Crystal  Space group  System  Functional  Remark  Result
BCl* dissociation to B* and Cl* on the Rh(211) surface  -  -  r2SCAN+rVV10//rev-vdW-DF2  not checked against measurements; the slab's lower magnetic state isn't used  reaction energy (each species adsorbed separately) -0.72 eV
cleavage of the Zr-O bond in Zr(OH)₃-OSi(OH)₃ (a model cluster for Zr silicate) by aqueous HCl  -  1 M pre-complexed etchant, +3 explicit H2O, new metal-ligand bond forms first  PBE0-D3(BJ)/SMD//B3LYP-D4  this method missed its lab check; the vibrations don't confirm a saddle; includes the metal's uptake of water; the metal may hold too few waters; forms with a further bridge, which can be much lower, were left out  Gibbs energy of the third transition state relative to the separated reactants (Zr-O breaks, 25 °C) -3.8 kJ/mol
regular Al-O bond near the interface of Al2O3 on GaN(0001)  -  1.6 Å into the amorphous Al2O3 from interface 1, the Ga face, (0001), of GaN against Al2O3, total charge 0, reaction: among the atoms of Al-O + HF, a step that breaks O-Al, Al-O and O-Al and forms Ga-O, O-Al, O-Al, O-Al, Al-O and Al-F  HISS  one path at one site in one model; not checked against measurements  energy of the initial state relative to the neutral site alone and HF in the gas 0.28 eV; energy of the final state relative to the neutral site alone and HF in the gas 0.01 eV
AlN(0001), with three F for every four top Al atoms  -  reaction Al* + F* + Sn(acac)2(g) → Al(acac)* + SnF(acac)(g) at a top Al atom (originally bonded to 3 N and 3 F), 1.33 nm^2 surface supercell  HSE06-D3(BJ)//r2SCAN+rVV10  not checked against measurements; the polar slab has an unscreened field  reaction energy of the ligand's uptake -2.62 eV
W at the Σ7 (0001) twist grain boundary in hcp Ru  -  solute concentration at the boundary of 1 atom/1.33 nm²  PBEsol  only its sign in r2SCAN was checked against measurements  Rice-Wang change in the work of separation per solute atom (negative if embrittling) (solute left where the cleavage finds it) 0.17 eV
reaction Al(N(CH3)2)(CH3)2* → Al(N(CH3)2)(CH3)* + CH3* on Al-terminated Al3Ta(110)  -  -  rev-vdW-DF2  this method missed its lab check; an earlier saddle may be higher; no saddle was found on the path; the top lies below the separated reactants or products  energy of the proposed path's top above the adsorbed reactant -0.04 eV; energy of the proposed path's top relative to the gas-phase reactant -1.99 eV
sinoite (disilicon dinitride oxide)  -  boron interstitial defect  DD-RSH-CAM  a lower state may be missing; this method missed its lab check  highest stable charge 3 e
non-crystalline In₂O₃  -  O atom (neighbours In at 2.06 Å (which has 5 O), In at 2.17 Å (5 O), In at 2.23 Å (5 O), In at 2.45 Å (6 O)), defect-free, melt-quenched sample 2, broadened by 1 eV, energy scale aligned to the experimental peak of ZnO  r2SCAN with half a core hole  such values missed their lab check; a learned potential made the glass  onset of the O K-edge absorption (where the cross-section reaches 0.25 Mb) 531.27 eV; centroid of the O K-edge absorption (over 528 to 548 eV) 538.22 eV; peak energy of the O K-edge absorption (1st of 3 peaks) 533.3 eV; peak energy of the O K-edge absorption (2nd of 3 peaks) 537.2 eV; peak energy of the O K-edge absorption (3rd of 3 peaks) 544.6 eV
4H-silicon carbide  No. 186  silicon vacancy defect next to phosphorus incorporated on the silicon sublattice, 4H polytype, charge -1, spin 1, on the hexagonal site of Si and the quasi-cubic site of Si, about Cs symmetry, nucleus: Si with 4 C at 1.82 to 1.92 Å, 3.68 Å from the atom with the most spin  PBEsol on HSE06 geometries  the isotropic part lacks core polarization  isotropic ²⁹Si hyperfine coupling a 8.14 MHz; axial ²⁹Si hyperfine coupling b (A∥ = a + 2b) 0.04 MHz
rhodium silicide  No. 198  freestanding 0.81-nm-thick (111)-oriented thin film, asymmetric slab of 12 atomic layers, Rh-terminated top surface cut 0.81 Å above the next Si layer  RPBE on rescaled r2SCAN geometries  -  density of states at the Fermi level 0.720 states/(eV atom)
amorphous In-Zn oxide (In:Zn = 1:1)  -  In atom (bonded to 5 O; 2.56 Å from the defect) at an O vacancy (charge +2; the missing O was bonded to 4 In; nearest metals In at 2.1 Å, In at 2.3 Å, In at 2.3 Å, In at 2.6 Å and Zn at 3.0 Å)  LAK on r2SCAN geometries  such values missed their lab check, which had only other elements; a learned potential made the glass  quadrupole coupling C_Q of ¹¹⁵In 292 MHz
PdGa  No. 198  DFT-r2SCAN optimised crystal structure  r2SCAN with spin–orbit coupling  -  ballistic conductance per area (across the (001) plane) 0.465 ×10¹⁵ S/m²; ballistic conductance per area (across the (110) plane) 0.447 ×10¹⁵ S/m²; ballistic conductance per area (across the (111) plane) 0.465 ×10¹⁵ S/m²
Si₂H₆/C54-TiSi₂(111) (Si termination, Cl precoverage 10.3 nm⁻²)  -  cell cross-section 1.36 nm^2  r2SCAN+rVV10//rev-vdW-DF2  the same calculation in rev-vdW-DF2 missed its lab check on clean surfaces; the surface itself rearranges; the layer rearranges into a lower form than its reference; an adsorbed state may be short-lived; it may split as it lands; the layer has a lower arrangement that the search missed; may include a further rebuilding of the surface  adsorption energy (negative if bound) -0.29 eV
amorphous InGaZnO4 of low density (4.75 g/cm³)  -  Zn atom (bonded to 5 O at 1.95 to 2.35 Å), defect-free, quenched sample 6  r2SCAN with semicore states  such values missed their lab check; a learned potential made the glass  quadrupole coupling C_Q of ⁶⁷Zn -21.7 MHz
HfO₂ in the tetragonal P42/nmc phase with 6.25% silicon substitution on the cation sublattice  -  lattice-matched to the polar phase's (111) plane under +3% biaxial strain, own minimum-energy orientation, cation disorder from a single Hf₃₀Si₂O₆₄ SQS  r2SCAN+rVV10  this method missed its lab check; the tetragonal cell is distorted, and is tetragonal only on average  energy relative to the monoclinic film -15.9 meV per formula unit
rutile-based superlattice of TiO₂ and ZrO₂ layered parallel to the (110) plane  -  2 + 1 cation planes per period, cell relaxed to zero stress, P-1  r2SCAN+rVV10  not checked against measurements; the rutile cell can't hold a distortion that may lower it  calculated band gap 2.61 eV
clean β-Ga₂O₃(010) surface  -  reaction Ga(Me2amd)3* + 3 H* (on O) → Ga vacancy holding 3 H + Ga(Me2amd)3(g) (Me2amd = N,N'-dimethylacetamidinate) at a top Ga atom (originally bonded to 3 O), 1.37 nm^2 surface supercell  rev-vdW-DF2//r2SCAN+rVV10  not checked against measurements; a state may be metastable; crowded by its periodic images; the surface is metastable, as it has a lower form  desorption energy of the etch product 4.34 eV
fcc copper  -  cadmium on a lattice site  RPBE  the same calculation in PBEsol missed its lab check  isotropic principal value of the elastic dipole (positive if it expands the crystal) 7.2 eV
Mo(NH₂)F₅* + H* → Mo(NH₂)F₄* + HF* on the Mo/N-terminated β-Mo₂N(001) surface  -  -  r2SCAN+rVV10//rev-vdW-DF2  this method puts whole depositions too far uphill; may include the slab's own magnetism  reaction energy (each species adsorbed separately) -0.78 eV
yttrium replacing hafnium paired with a vacancy of oxygen at the 180-degree domain wall on (100) in polar orthorhombic (Pca21) HfO₂  -  with the tetragonal pattern reversed and the polar layers in register, charge +1, defect at (0, 0, 0) and (0.25, -0.25, -0.25) of the non-polar parent's cell, 3-fold O site, one defect per 51 Å² of wall  r2SCAN+rVV10  the defect changes its form as the wall passes  shortest bond of Y (at its best place at the wall) 2.12 Å; Bader charge of Y (at its best place at the wall) 2.23 e; shortest bond of Y (in its preferred domain) 2.11 Å; Bader charge of Y (in its preferred domain) 2.23 e
ionizing collision of an electron with a free SnF(NH₂)₃ molecule producing Sn(NH₂)₃ + F⁺ + 2e  -  -  ωB97M-V//ωB97X-D3(BJ)  not checked against measurements  thermochemical threshold energy at 0 K 22.46 eV
α-AlF₃(01-12) with an added AlF₃ monomer  -  reaction Al(NMe3)2* + 3 F* → AlF3(NMe3)2(g) at the added Al atom (originally bonded to 5 F), 1.92 nm^2 surface supercell  r2SCAN+rVV10  not checked against measurements; a state may be metastable  desorption energy of the etch product 2.62 eV
HNMe2 adsorbed on a free monolayer of MoS2, with one top S in 16 missing  -  coverage 0.72 per nm², intact  r2SCAN+rVV10  -  deformation energy of the surface 0.00 eV; deformation energy of the adsorbate 0.00 eV; interaction energy of the deformed adsorbate and surface -0.39 eV; nonlocal dispersion term of the adsorption energy -0.23 eV
zinc-blende aluminum arsenide  -  chlorine incorporated on the arsenic sublattice, +2 charge state, excluding phonon scattering by free carriers  PBEsol (partly with r2SCAN force constants) + T-matrix and Boltzmann transport  the same calculation in r2SCAN missed its lab check on dopants that give free carriers; the defect's scattering is probably a little low; rough, as an atom is too loosely held to be harmonic  threshold defect concentration (lowering the lattice thermal conductivity at 300 K by 10%) 1.4e+18 cm⁻³; threshold defect concentration (lowering the lattice thermal conductivity at 300 K by 50%) 2.5e+19 cm⁻³
glassy Zn₂SiO₄  -  reaction Zn-O + H2O → Zn-OH + H-O of one molecule with one Zn-O bond, at one 2.09 Å bond picked for a low product, with the attacked Zn bonded to 4 O, and the leaving O to 1 Si and 2 Zn at angles of 97° and 137° to the bond, with the molecule beside it, before it reacts  r2SCAN+rVV10  a learned potential made the glass  Bader charge of the attacked Zn 1.40 e; Bader charge of the leaving O -1.48 e; Bader charge of the molecule's O -1.28 e; Bader charge of the transferred H 0.65 e
perovskite LaYbO3  -  stress-free, space group Pnma, pseudocubic axes a ≤ b ≤ c, single domain at 0 K and fixed strain  PBEsol  -  lowest principal static permittivity 27.4; middle principal static permittivity 30.9; highest principal static permittivity 39.6
normal Ga-O bond near the interface of a-Al₂O₃ on a-InGa₃Zn₂O₈  -  0.9 Å into the amorphous InGa3Zn2O8 from interface 2, total charge 0, reaction: Ga-O + H2O → Ga-OH + H-O  r²SCAN  one path at one site in one model; not checked against measurements  energy of the transition state relative to the neutral site alone and H2O in the gas 0.89 eV; energy of the final state relative to the neutral site alone and H2O in the gas 0.08 eV
amorphous In-Ga-Zn oxide (In:Ga:Zn = 2:1:1)  -  Zn atom (bonded to 5 O and 1 H; to 5 O without the defect; 1.81 Å from the defect) at interstitial H (charge -1; as H on metal; nearest metals Zn at 1.7 Å, Zn at 1.8 Å, In at 2.1 Å, In at 3.1 Å and In at 3.3 Å)  LAK on r2SCAN geometries  such values missed their lab check; a learned potential made the glass; usually not the lowest form at this charge  quadrupole coupling C_Q of ⁶⁷Zn -10.5 MHz
Hf₀.₅Zr₀.₅O₂:Ba (6.25 cat%) in the monoclinic P21/c phase with compensating V_O on 3.12% of sites  -  lattice-matched to the polar phase's (111) plane under +2% biaxial strain, own minimum-energy orientation, cation disorder from a single Hf₁₅Zr₁₅Ba₂O₆₂ SQS  PBEsol  not checked against measurements  shortest edge of the pseudocubic cell 4.969 Å; middle edge of the pseudocubic cell 5.162 Å; longest edge of the pseudocubic cell 5.340 Å
single-atom Mo adsorbate on the Si termination of tetragonal MoSi₂(112)  -  -  RPBE//rev-vdW-DF2  the same calculation in rev-vdW-DF2 missed its lab check  formation energy (against Mo(s)) 0.48 eV
amorphous Ga-Zn oxide (Ga:Zn = 1:2)  -  O vacancy (charge +1; the missing O was bonded to 1 Ga and 2 Zn; nearest metals Zn at 1.7 Å, Ga at 1.9 Å, Zn at 2.5 Å, Zn at 3.4 Å and Zn at 3.4 Å)  HSE06  not checked against measurements; a learned potential made the glass  energy relative to the mean of the two neighbouring charge states (positive if this form is never stable) 0.88 eV
gas-phase reaction MoO2Br2 + SiH(NH2)3 → MoH(O)(OSi(NH2)3)Br2  -  second reactant: a molecular model of a hydride on nitride; surface modeled: silicon nitride  transition-state theory with Eckart tunneling on ωB97M-V//ωB97X-D3(BJ) (ωB97X-V for some structures)  not checked against measurements; another of the model's groups binds in the highest saddle, which may lie too low  log10 of the rate constant in cm³ molecule⁻¹ s⁻¹ (100 °C, high-pressure limit) -19.4; log10 of the rate constant in cm³ molecule⁻¹ s⁻¹ (200 °C, high-pressure limit) -18.8; log10 of the rate constant in cm³ molecule⁻¹ s⁻¹ (300 °C, high-pressure limit) -18.3; log10 of the rate constant in cm³ molecule⁻¹ s⁻¹ (400 °C, high-pressure limit) -18.0